Computed values

formula  case  functional  remark  overall ESR hyperfine broadening from In, Ga and H nuclei (standard deviation σ) [mT]  standard deviation of the full EPR spectrum due to In, Ga and H hyperfine splittings excluding the largest-contributing nucleus [mT]  spin participation ratio (as a fraction of a cell of about 170 atoms)
InGaZnO$_{4}$ (amorphous, low density, 4.75 g/cm³)  O vacancy holding one H (charge 0; as H on metal; the missing O was bonded to 3 In; nearest metals In at 2.3 Å, In at 2.3 Å, In at 3.0 Å, Zn at 3.2 Å and Ga at 3.2 Å)  LAK on r2SCAN geometries  not checked against measurements; a learned potential made the glass; this form is never the stable one in HSE06  594.7  11.2  0.029